body-centred cubic Mo(110) contact with a 7-atomic-layer rocksalt-structure TaN(111) interlayer, Ta-terminated, listed from the bottom up, matched at 6:5:6 surface cells, strained by up to 0.9%, each crystal's close-packed rows turned from the last one's by 19° then 19°
functional: PBEsol + Landauer transport
remark: the same calculation in r2SCAN missed its lab check on sharp joins of pure metals; an idealized interface
specific resistance: 1.94 fΩ m²
electron reflection coefficient R (mean): 70.4 %
Landauer conductance per unit cross-sectional area: 0.3620 ×10¹⁵ S/m²

the fcc Al(111) / CsCl-type IrAl(110) junction, listed from the bottom up, matched at 13:7 surface cells, strained by up to 1.1%, close-packed rows parallel
functional: LAK + Landauer transport
remark: the same calculation in r2SCAN missed its lab check on sharp joins of pure metals; an idealized interface
specific resistance: 4.87 fΩ m²
mean electron reflection probability for incidence from the lower Al: 89.7 %
mean interface reflection probability for electrons from the upper IrAl: 47.9 %
Landauer conductance per unit cross-sectional area: 0.1413 ×10¹⁵ S/m²